Compound, Theory, Remark, Barrier height Φ_Bn [eV], Barrier height Φ_Bp [eV]
Ag3Sn(021) [Pmmn]/Ba2MgWO6(111) [Fm-3m] stack, r2SCAN+rVV10 with HSE06 band edges, this method failed a lab check: a barrier's change between two metals on one substrate, 1.45, 2.84